* gas-phase dissociative electron attachment e⁻ + SiMe(NHMe) → Si(NHMe)⁻ + CH3: B2GP-PLYP-D3(BJ)//ωB97X-D3(BJ) (remark: not checked against measurements; a ground state's spin is unsure) 0 K thermochemical threshold energy 3.05 eV
* elementary step Mo(CO)3* → Mo(CO)2* + CO* over the Si termination of hexagonal MoSi2(10-11): harmonic transition-state theory on optB88-vdW//rev-vdW-DF2 (remark: the same calculation in rev-vdW-DF2 missed its lab check on barriers; no saddle, and the path may rise further) log10 of the forward rate constant in s⁻¹ at 200 °C 7.5, log10 of the forward rate constant in s⁻¹ at 300 °C 8.5, log10 of the forward rate constant in s⁻¹ at 400 °C 9.2
* bond scission in a free GaCl<sub>2</sub>(NSi<sub>2</sub>H<sub>6</sub>) molecule to form GaCl<sub>2</sub> and NSi<sub>2</sub>H<sub>6</sub>: PBE0-D3(BJ)//ωB97X-D3(BJ) (remark: not checked against measurements) 0 K bond dissociation energy 3.76 eV
* ruthenium (0001) surface, bare before adsorption, with 4.0 × 10¹⁴ F atoms/cm² adsorbed, reaction 1/2 F2(g) → F(surface), lateral cell area of 0.76 nm²: r²SCAN+rVV10 (remark: this method missed its lab check) cumulative average reaction energy up to this coverage, starting from zero -3.35 eV, coverage-averaged reaction energy, 1.3 nm⁻² → this coverage -3.35 eV
* Ta<sub>2</sub>O<sub>5</sub> in the amorphous state, one N2 molecule, site of lowest insertion energy in one supercell, nearest atom of the unperturbed glass 3.24 Å from its center, tightest contact N–O 2.96 Å: rev-vdW-DF2 on r²SCAN+rVV10 geometries (remark: not checked against measurements; a learned potential made the glass) energy of solution from the gas phase (negative if energetically favourable) -0.30 eV
* benzene adsorbed on hydroxylated monoclinic HfO2(-111), with 2.3 terminal OH and 2.3 bridging OH per nm², associative (non-dissociative) adsorption at 0.76 nm⁻²: r²SCAN+rVV10 slab deformation energy 0.09 eV, ΔE<sub>def</sub> of the adsorbate 0.01 eV, interaction energy (E<sub>int</sub>) of the distorted fragments, adsorbate and surface -0.82 eV, E<sub>ads</sub>,nl (nonlocal dispersion part of the adsorption energy) -0.41 eV
* clean Mo(110), reaction [C5H14NSi]* + GaCl3 → Cl* + [C5H14NSi]GaCl2* at a full inhibitor layer of (dimethylamino)trimethylsilane (bound by SiMe3(NMe2) → SiC5H14N* + ½ H2; 2.0 per nm²), lateral cell area: 1.54 nm²: r²SCAN+rVV10 (remark: not checked against measurements; other bonds change too) final-state energy with products adsorbed, relative to reactants at infinite separation -4.28 eV
* ScPdSn in P-62c, r2SCAN structure: DFT (r2SCAN) ⟨v<sub>F</sub>⟩ 3.23 ×10⁵ m/s
* clean GaN (10-10), reaction AsH3(g) → AsH2* + H* (dissociative adsorption; AsH2 goes to the Ga atom and H to the N atom) at two bonded surface atoms (bare Ga and bare N), 1.32 nm² slab cell: r²SCAN+rVV10 (remark: not checked against measurements) binding energy before reaction (negative if bound) -0.87 eV, E<sub>rxn</sub> (product vs. separated reactants) -2.55 eV
* the gas-phase dissociation GeCl2(NH2)2 → GeCl2(NH2) + NH2: PBE0-D3(BJ)//ωB97X-D3(BJ) (remark: not checked against measurements) 0 K bond dissociation energy 3.47 eV
* the reaction SiC* → C* + Si* on Si-terminated PtSi(011) (axes b < a < c): RPBE//rev-vdW-DF2 (remark: not checked against measurements) ΔE of reaction with adsorbates at infinite separation 0.63 eV
* hydrolytic cleavage of Si(CH<sub>3</sub>)<sub>3</sub>-OSiH<sub>3</sub> (model cluster for low-k SiOCH) at its Si–O bond with the aid of NH<sub>3</sub> in aqueous medium, 1 M etchant, +3 explicit H2O, direct reaction, no adduct formed: ωB97M-V/SMD//B3LYP-D4 (remark: this method missed its lab check) Gibbs free energy of the reactant complex relative to the separated reactants at 25 °C 28.7 kJ mol⁻¹, Gibbs energy of the transition state relative to the separated reactants (Si-O forms, Si-O breaks and H transfer, 25 °C) 93.4 kJ/mol, relative free energy of the product complex (PC) at 25 °C, with the sum of the isolated reactants set to zero 35.8 kJ mol⁻¹